{"formula": "InGaZnO4 with an amorphous structure", "case": "Ga atom (bonded to 5 O; 2.42 Å from the defect) at interstitial H (charge -1; as H on metal; nearest metals In at 1.7 Å, Ga at 2.4 Å, In at 2.6 Å, In at 3.1 Å and In at 3.2 Å)", "xc": "r2SCAN", "remark": "such values missed their lab check; a learned potential made the glass; usually not the lowest form at this charge", "⁷¹Ga quadrupolar coupling constant C_Q [MHz]": 18.5, "quadrupolar asymmetry": 0.47}